Calculated properties

Ca13Rh2 in P-1
functional: r²SCAN+rVV10
mean E_vac for a set of vacancies: 0.88 eV

Mn6Co5Ge in Imm2
functional: r2SCAN
mean E_vac for a set of vacancies: 1.55 eV

Ca5Si3 in I4/mcm
functional: r2SCAN
mean E_vac for a set of vacancies: 1.34 eV

B20 cobalt monosilicide in P213
functional: LDA
mean E_vac for a set of vacancies: 1.62 eV

Ho3Ni2Sn3 in Cmcm
functional: r2SCAN
mean E_vac for a set of vacancies: 1.74 eV

TaNiGe in Pnma
functional: r2SCAN
mean E_vac for a set of vacancies: 1.33 eV

TaCuGa2 in P4/mmm
functional: r2SCAN
mean E_vac for a set of vacancies: 0.82 eV

Ti2Mn3Si in P63/mmc
functional: r2SCAN
mean E_vac for a set of vacancies: 2.30 eV

Sc5MnRh6 in Immm
functional: r2SCAN
mean E_vac for a set of vacancies: 1.86 eV

Mn3FeGe2 in Ibam
functional: r2SCAN
mean E_vac for a set of vacancies: 1.21 eV

NaCu9Ge4 in I4/mcm
functional: r2SCAN
mean E_vac for a set of vacancies: 0.48 eV

epsilon-iron monosilicide in P213
functional: r2SCAN
mean E_vac for a set of vacancies: 1.40 eV

Rh5Ga6 in Immm
functional: r2SCAN
mean E_vac for a set of vacancies: 0.70 eV

Hf2V3Co in R-3m
functional: r2SCAN
mean E_vac for a set of vacancies: 3.64 eV

Pd8InAl2 in C2/m
functional: r2SCAN
mean E_vac for a set of vacancies: 1.07 eV

Th3Ni4Si4 in Immm
functional: r2SCAN
mean E_vac for a set of vacancies: 2.31 eV

Pd2CuAl4 in P4/mmm
functional: r2SCAN
mean E_vac for a set of vacancies: 0.91 eV

La3Co2Al3 in C2/m
functional: r2SCAN
mean E_vac for a set of vacancies: 1.39 eV

Y12Cu5In in Immm
functional: r2SCAN
mean E_vac for a set of vacancies: 1.56 eV

ScNbSi in Pnma
functional: r2SCAN
mean E_vac for a set of vacancies: 2.58 eV

Ti6NbRh5 in Immm
functional: r2SCAN
mean E_vac for a set of vacancies: 1.30 eV

BaPdAuBi2 in P21/m
functional: r²SCAN+rVV10
mean E_vac for a set of vacancies: 0.78 eV

Fe3Co7 in C2/m
functional: r²SCAN+rVV10
mean E_vac for a set of vacancies: 1.88 eV

Sc4AgCd3 in P4/mmm
functional: r2SCAN
mean E_vac for a set of vacancies: 1.34 eV